DFT results

| compound | space group | case | functional | result |
|---|---|---|---|---|
| Ti4VC2N3 | R3m | - | PET-OMat-S (machine-learned potential) | stiffness matrix element C44 181.3 GPa; Poisson's ratio (Voigt–Reuss–Hill average) 0.230; polycrystalline longitudinal sound velocity 9.571 km s⁻¹; aggregate shear-wave velocity VS 5.666 km s⁻¹; ΘD (elastic) 877.0 K |
| orthorhombic ZrNiAs | Cmcm | -1.6% biaxial strain parallel to (001) | rev-vdW-DF2 | atomic volume 16.7 Å^3/atom |